DFT results

According to r2SCAN, AlInAg<sub>2</sub>La<sub>4</sub> [R-3m] has an electrons per atom (filled shells, In 5s) of 1.2, a band centre from the Fermi level (filled shells, In 5s) of -5.30 eV, an electrons per atom (filled shells, In 5p) of 2.3, a band centre from the Fermi level (filled shells, In 5p) of -1.20 eV, an electrons per atom (filled shells, Al 3p) of 2.2 and a band centre from the Fermi level (filled shells, Al 3p) of -1.14 eV.

According to r2SCAN+rVV10, CsInAl2Br8 [R-3] has an electrons per atom (filled shells, Cs 5p) of 6.0, a band centre from the valence band top (filled shells, Cs 5p) of -7.14 eV, an electrons per atom (filled shells, In 5s) of 2.0, a band centre from the valence band top (filled shells, In 5s) of -1.90 eV, an electrons per atom (filled shells, In 5p) of 0.7 and an electrons per atom (filled shells, Al 3p) of 1.6.

According to r2SCAN, AgPd<sub>5</sub>As [P4/mmm] has an electrons per atom (filled shells, Pd 4d) of 9.3, a band centre from the Fermi level (filled shells, Pd 4d) of -2.56 eV, an electrons per atom (filled shells, Ag 4d) of 9.8, a band centre from the Fermi level (filled shells, Ag 4d) of -4.12 eV, an electrons per atom (filled shells, As 4s) of 1.6 and a band centre from the Fermi level (filled shells, As 4s) of -12.25 eV.

According to r2SCAN+rVV10, C<sub>32</sub>H<sub>36</sub>FeN<sub>4</sub> [P-1] has an electrons per atom (filled shells, N 2p) of 3.6, a band centre from the valence band top (filled shells, N 2p) of -5.46 eV, an electrons per atom (filled shells, H 1s) of 0.7, a band centre from the valence band top (filled shells, H 1s) of -6.33 eV, an electrons per atom (filled shells, Fe 3d) of 6.4 and a band centre from the valence band top (filled shells, Fe 3d) of -1.65 eV.

According to r2SCAN, W<sub>2</sub>Ta [C2/m] has an electrons per atom (filled shells, Ta 5d) of 4.0, a band centre from the Fermi level (filled shells, Ta 5d) of -2.25 eV, an electrons per atom (filled shells, W 5d) of 5.0 and a band centre from the Fermi level (filled shells, W 5d) of -2.51 eV.

According to r2SCAN, Zn<sub>5</sub>Mo [Cmmm] has an electrons per atom (filled shells, Mo 4d) of 6.3, a band centre from the Fermi level (filled shells, Mo 4d) of -2.11 eV, an electrons per atom (filled shells, Zn 3d) of 10 and a band centre from the Fermi level (filled shells, Zn 3d) of -7.75 eV.

According to r2SCAN, Cu<sub>2</sub>Ir [P-3m1] has an electrons per atom (filled shells, Ir 5d) of 8.0, a band centre from the Fermi level (filled shells, Ir 5d) of -3.41 eV, an electrons per atom (filled shells, Cu 3d) of 9.8 and a band centre from the Fermi level (filled shells, Cu 3d) of -2.78 eV.

At the r2SCAN level, Ir<sub>2</sub>Sc<sub>6</sub>O [P2<sub>1</sub>/c] shows an electrons per atom (filled shells, Sc 3d) of 1.8, a band centre from the Fermi level (filled shells, Sc 3d) of -2.06 eV, an electrons per atom (filled shells, Ir 5d) of 8.1, a band centre from the Fermi level (filled shells, Ir 5d) of -3.03 eV, an electrons per atom (filled shells, O 2p) of 5.0 and a band centre from the Fermi level (filled shells, O 2p) of -6.57 eV.

At the r2SCAN+rVV10 level, NpSrTl<sub>2</sub>Se<sub>4</sub> [P2/m] shows an electrons per atom (filled shells, Se 4p) of 4.7 and a band centre from the valence band top (filled shells, Se 4p) of -2.17 eV.

According to r2SCAN+U, MnEuCsO<sub>3</sub> [Cmcm] has an electrons per atom (filled shells, Mn 3d) of 5.2, a band centre from the valence band top (filled shells, Mn 3d) of -3.34 eV, an electrons per atom (filled shells, O 2p) of 5.0 and a band centre from the valence band top (filled shells, O 2p) of -3.13 eV.

At the r2SCAN level, Ti<sub>3</sub>HfSb<sub>2</sub> [Pmc2<sub>1</sub>] shows an electrons per atom (filled shells, Sb 5p) of 3.7 and a band centre from the Fermi level (filled shells, Sb 5p) of -3.87 eV.

According to r2SCAN+rVV10, Ge<sub>3</sub>Te<sub>2</sub>Se [Pmmn] has an electrons per atom (filled shells, Ge 4s) of 1.9, a band centre from the valence band top (filled shells, Ge 4s) of -7.62 eV, an electrons per atom (filled shells, Ge 4p) of 2.1, an electrons per atom (filled shells, Te 5s) of 1.8, a band centre from the valence band top (filled shells, Te 5s) of -11.67 eV and an electrons per atom (filled shells, Te 5p) of 4.1.

According to r2SCAN, NbHfBa<sub>2</sub>N<sub>4</sub> [P4mm] has an electrons per atom (filled shells, Ba 5p) of 5.9, a band centre from the Fermi level (filled shells, Ba 5p) of -14.45 eV, an electrons per atom (filled shells, Hf 5d) of 2.2, a band centre from the Fermi level (filled shells, Hf 5d) of -4.79 eV, an electrons per atom (filled shells, Nb 4d) of 3.2 and a band centre from the Fermi level (filled shells, Nb 4d) of -5.26 eV.

At the r2SCAN level, In<sub>3</sub>AuCa [I4mm] shows an electrons per atom (filled shells, Au 5d) of 9.6, a band centre from the Fermi level (filled shells, Au 5d) of -4.99 eV, an electrons per atom (filled shells, In 5s) of 1.2, a band centre from the Fermi level (filled shells, In 5s) of -5.64 eV, an electrons per atom (filled shells, In 5p) of 2.3 and a band centre from the Fermi level (filled shells, In 5p) of -3.06 eV.

According to r2SCAN, BeHgS<sub>2</sub> [Cm] has an electrons per atom (filled shells, Hg 5d) of 9.9, a band centre from the valence band top (filled shells, Hg 5d) of -6.63 eV, an electrons per atom (filled shells, S 3p) of 4.8 and a band centre from the valence band top (filled shells, S 3p) of -2.99 eV.

At the r2SCAN level, Pt12Zn3Ga [P4/mmm] shows an electrons per atom (filled shells, Ga 4p) of 2.2 and a band centre from the Fermi level (filled shells, Ga 4p) of -4.99 eV.

According to r2SCAN+rVV10, C<sub>15</sub>H<sub>8</sub>Cl<sub>2</sub>Fe<sub>2</sub>O<sub>7</sub> [P-1] has an electrons per atom (filled shells, O 2p) of 4.4, a band centre from the valence band top (filled shells, O 2p) of -5.76 eV, an electrons per atom (filled shells, Cl 3p) of 5.0 and a band centre from the valence band top (filled shells, Cl 3p) of -3.31 eV.

At the r2SCAN+rVV10 level, MgPb<sub>2</sub>O<sub>2</sub>Cl<sub>2</sub> [C2/m] shows an electrons per atom (filled shells, Pb 6s) of 1.8, a band centre from the valence band top (filled shells, Pb 6s) of -5.55 eV, an electrons per atom (filled shells, Pb 6p) of 1.1, a band centre from the valence band top (filled shells, Pb 6p) of -2.47 eV, an electrons per atom (filled shells, O 2p) of 5.1 and a band centre from the valence band top (filled shells, O 2p) of -2.09 eV.

At the r2SCAN level, AgRh<sub>2</sub>La<sub>2</sub> [Immm] shows an electrons per atom (filled shells, La 5d) of 2.1, a band centre from the Fermi level (filled shells, La 5d) of -2.46 eV, an electrons per atom (filled shells, La 4f) of 0.2, a band centre from the Fermi level (filled shells, La 4f) of -2.04 eV, an electrons per atom (filled shells, Rh 4d) of 8.4 and a band centre from the Fermi level (filled shells, Rh 4d) of -2.27 eV.

According to r2SCAN, FeMn<sub>4</sub>Nb<sub>5</sub> [P4/mmm] has an electrons per atom (filled shells, Nb 4d) of 4.3, a band centre from the Fermi level (filled shells, Nb 4d) of -2.78 eV, an electrons per atom (filled shells, Mn 3d) of 5.9, a band centre from the Fermi level (filled shells, Mn 3d) of -1.93 eV, an electrons per atom (filled shells, Fe 3d) of 6.8 and a band centre from the Fermi level (filled shells, Fe 3d) of -2.19 eV.

At the r2SCAN level, GaNi<sub>3</sub>Ca<sub>2</sub>Si<sub>4</sub> [P-4m2] shows an electrons per atom (filled shells, Si 3p) of 3.2 and a band centre from the Fermi level (filled shells, Si 3p) of -3.43 eV.

At the r2SCAN level, SnAlAsO<sub>6</sub> [P-31c] shows an electrons per atom (filled shells, As 4s) of 0.6, a band centre from the valence band top (filled shells, As 4s) of -9.48 eV, an electrons per atom (filled shells, As 4p) of 1.2, a band centre from the valence band top (filled shells, As 4p) of -5.48 eV, an electrons per atom (filled shells, O 2p) of 5.0 and a band centre from the valence band top (filled shells, O 2p) of -2.78 eV.

According to r2SCAN, CuInS2 [P3m1] has an electrons per atom (filled shells, Cu 3d) of 9.7, a band centre from the Fermi level (filled shells, Cu 3d) of -2.18 eV, an electrons per atom (filled shells, In 5s) of 1.0, a band centre from the Fermi level (filled shells, In 5s) of -7.83 eV, an electrons per atom (filled shells, In 5p) of 1.5 and an electrons per atom (filled shells, S 3p) of 4.7.

According to r2SCAN+rVV10, UIn<sub>2</sub>RbBr<sub>8</sub> [P2/m] has an electrons per atom (filled shells, Rb 4p) of 6.0, a band centre from the Fermi level (filled shells, Rb 4p) of -10.69 eV, an electrons per atom (filled shells, In 5s) of 1.6, a band centre from the Fermi level (filled shells, In 5s) of -3.28 eV, an electrons per atom (filled shells, In 5p) of 1.0 and an electrons per atom (filled shells, U 6d) of 2.2.

According to r2SCAN, MoW<sub>6</sub>Ta<sub>3</sub> [P2<sub>1</sub>/m] has an electrons per atom (filled shells, Ta 5d) of 4.0, a band centre from the Fermi level (filled shells, Ta 5d) of -2.39 eV, an electrons per atom (filled shells, W 5d) of 4.9, a band centre from the Fermi level (filled shells, W 5d) of -2.49 eV, an electrons per atom (filled shells, Mo 4d) of 5.2 and a band centre from the Fermi level (filled shells, Mo 4d) of -2.73 eV.

According to r2SCAN, In<sub>4</sub>ScY<sub>3</sub> [P4/mmm] has an electrons per atom (filled shells, Y 4d) of 2.1, a band centre from the Fermi level (filled shells, Y 4d) of -2.03 eV, an electrons per atom (filled shells, Sc 3d) of 1.9, a band centre from the Fermi level (filled shells, Sc 3d) of -1.74 eV, an electrons per atom (filled shells, In 5s) of 1.2 and a band centre from the Fermi level (filled shells, In 5s) of -6.01 eV.

According to r2SCAN, K<sub>3</sub>YAs<sub>2</sub>O<sub>8</sub> [P-3m1] has an electrons per atom (filled shells, As 4p) of 1.2, a band centre from the valence band top (filled shells, As 4p) of -4.31 eV, an electrons per atom (filled shells, O 2p) of 5.0 and a band centre from the valence band top (filled shells, O 2p) of -1.95 eV.

At the r2SCAN level, Ga<sub>5</sub>Rh<sub>2</sub>La [Immm] shows an electrons per atom (filled shells, Ga 4s) of 1.1, a band centre from the Fermi level (filled shells, Ga 4s) of -6.68 eV, an electrons per atom (filled shells, Ga 4p) of 2.0 and a band centre from the Fermi level (filled shells, Ga 4p) of -3.51 eV.

According to r2SCAN, Ti2Fe2IrPtAl2 [P-4m2] has an electrons per atom (filled shells, Pt 5d) of 8.9, a band centre from the Fermi level (filled shells, Pt 5d) of -4.71 eV, an electrons per atom (filled shells, Al 3p) of 2.5 and a band centre from the Fermi level (filled shells, Al 3p) of -3.81 eV.

At the r2SCAN+rVV10 level, Tl2CmP2S7 [C2/m] shows an electrons per atom (filled shells, P 3p) of 2.9, an electrons per atom (filled shells, S 3p) of 4.5 and a band centre from the valence band top (filled shells, S 3p) of -2.28 eV.

According to r2SCAN, AuPdHf [Cmmm] has an electrons per atom (filled shells, Hf 5d) of 3.0, a band centre from the Fermi level (filled shells, Hf 5d) of -3.02 eV, an electrons per atom (filled shells, Pd 4d) of 9.2, a band centre from the Fermi level (filled shells, Pd 4d) of -3.29 eV, an electrons per atom (filled shells, Au 5d) of 9.5 and a band centre from the Fermi level (filled shells, Au 5d) of -5.50 eV.

At the r2SCAN+U level, Fe2P2O7·2H2O [P21/c] shows an electrons per atom (filled shells, O 2p) of 5.1 and a band centre from the valence band top (filled shells, O 2p) of -5.12 eV.